DFT results

[DFT-r2SCAN] diffusion of the interstitial Cu along the (11-22) twin boundary in WC-type TaN (remark: not checked against measurements): segregation energy referenced to the identical defect in bulk TaN (negative values favor segregation) = -7.62 eV